We ran r2SCAN+rVV10 on R-3m Bi(01-12)/Pnma TlF$_{3}$(010) (remark: this method failed a lab check: work of separation) and found that its W$_{sep}$ is 0.890 J/m^2.
We ran r²SCAN on In on BAs(110) and found that its interface energy is 0.838 J/m^2.
We ran r2SCAN+rVV10 on P4$_{2}$/mbc SeO$_{2}$(100)/P-3m1 MgAl$_{2}$C$_{2}$(10-11) and found that its W$_{sep}$ is 1.30 J/m^2, its shortest film–substrate distance is 1.83 Å and its interface dipole Δ is 1.78 eV.
We ran r2SCAN+rVV10 on P6$_{3}$mc AlN(0001)A/F-43m BP(111)B, lattice match 2 and found that its W$_{sep}$ is 4.04 J/m^2, its shortest film–substrate distance is 1.52 Å and its interface dipole Δ is -1.60 eV.